Calculated properties

amorphous In-Zn oxide (In:Zn = 1:5), Zn atom (neighbours O at 1.90, 1.90 and 1.91 Å; nearest metal Zn at 2.74 Å; 2.08 Å from the defect) at an O vacancy (charge +2; the missing O was bonded to 4 Zn; nearest metals Zn at 2.0 Å, Zn at 2.1 Å, Zn at 2.3 Å, Zn at 2.5 Å and Zn at 3.3 Å) / LAK ΔSCF on r2SCAN geometries (remark: not checked against measurements; a learned potential made the glass; includes a lasting rearrangement of the glass; without the cell's charged background, about 0.2 eV higher per unit of positive charge) / Zn 2p binding energy relative to the average for zinc in the defect-free film: 0.94 eV
Co on Mo's site beside a vacancy of Se in free-standing monolayer 2H-MoSe2 / r2SCAN+rVV10 (remark: such values missed their lab check) / transition level ε(0/+) measured from the VBM: 0.22 eV / transition level ε(0/+) measured down from the CBM: 1.35 eV / ε(+1/0) vs. vacuum: -5.36 eV / transition level ε(-/0) measured from the VBM: 1.06 eV / transition level ε(-/0) measured down from the CBM: 0.51 eV / ε(0/-1) vs. vacuum: -4.52 eV
aqueous Al-N scission with the HF/H3O⁺ pair as the etchant (Al(OH)F(H2O)-NHAl(OH)2(H2O) cluster for AlN), pathway with the new ligand coordinating to the metal first, 3 additional explicit waters, preformed etchant complex at 1 mol/L / r2SCAN-D4/SMD//B3LYP-D4 (remark: this method missed its lab check; includes the metal's uptake of water; the metal may hold too few waters; forms with a further bridge, which can be much lower, were left out) / G(reactant complex) − G(separated reactants) at 25 °C: -63.6 kJ mol⁻¹ / relative Gibbs energy of TS1 (Al-F formation, 25 °C, separated reactants taken as zero): -54.8 kJ mol⁻¹ / relative Gibbs energy ΔG of the intermediate (bond uncleaved, incoming non-water group bound to the metal, 25 °C, separated reactants as zero): -84.8 kJ mol⁻¹ / Gibbs free energy of TS2 (Al–N bond cleavage) relative to the separated reactants at 25 °C: -31.4 kJ mol⁻¹ / relative free energy of the product complex (PC) at 25 °C, with the sum of the isolated reactants set to zero: -152.6 kJ mol⁻¹
polar orthorhombic (Pca21) Hf0.5Zr0.5O2 with Ge on 6.25% of the cation sites and Ce on 6.25% of the cation sites, stress-free, one quasi-random Hf14Zr14Ge2Ce2O64 cell / r2SCAN+rVV10 (remark: not checked against measurements) / a lattice parameter: 5.289 Å / b lattice parameter: 5.054 Å / unit-cell parameter c: 5.074 Å